Compound & Case & Method & Remark & Fermi contact term for ¹¹⁵In [MHz] & Smallest-magnitude principal value of the ¹¹⁵In hyperfine tensor [MHz] & Second-strongest principal hyperfine coupling to the indium-115 nucleus [MHz] & Principal hyperfine parameter A$_{ii}$ of ¹¹⁵In (largest in magnitude) [MHz] \\
\hline
amorphous In-Ga-Zn oxide (In:Ga:Zn = 4:1:1) & In atom (neighbours O at 2.14, 2.15, 2.18, 2.22 and 2.48 Å; nearest metal Zn at 2.90 Å; 5.97 Å from the defect) at an O vacancy holding one H (charge 0; as H on metal; the missing O was bonded to 3 In and 1 Zn; nearest metals Zn at 1.6 Å, In at 2.1 Å, In at 2.2 Å, In at 3.6 Å and In at 3.6 Å) & HSE06 on r2SCAN geometries & not checked against measurements; a learned potential made the glass; this method's Ga and In couplings were 30 to 70% too small in two measured radicals; the isotropic part lacks core polarization; this form is never the stable one in HSE06 & 518 & 481 & 482 & 591 \\